Task: estimate the SCAN result for ZrSi2-type hafnium disilicide.
Answer: formation energy -0.5 eV/atom